DFT results

formula & space group & functional & ΔH$_f$ [eV per atom] \\
\hline
NaFe2Mo3O12 & P-1 & r2SCAN+U & -1.9 \\
KRh2In9 & P6/mmm & r2SCAN & -0.4 \\
C$_{32}$H$_{32}$ClN$_4$O$_4$Ru$_2$ & #82 & r2SCAN+rVV10 & -0.2 \\
C$_8$H$_{12}$Cl$_6$N$_4$O$_2$Re & #14 & r2SCAN+rVV10 & -0.4 \\
Ho$_2$Nb$_3$Ge$_4$ & #62 & r2SCAN & -0.8 \\
VCr$_3$Ir$_4$ & #139 & r2SCAN & -0.3 \\
SrRh2 & Fd-3m & r2SCAN & -0.3 \\
C$_{10}$H$_8$I$_2$N$_2$O$_2$Pb & #15 & r2SCAN+rVV10 & -0.1 \\
La$_3$Ag$_4$Zn$_4$ & #71 & r2SCAN & -0.3 \\
Ba$_5$SiAt$_4$ & #87 & r2SCAN+rVV10 & -1.3 \\
VNi$_4$Rh$_2$ & #1 & r2SCAN & -0.1 \\
H5Se & Cm & r2SCAN+rVV10 & 0.1 \\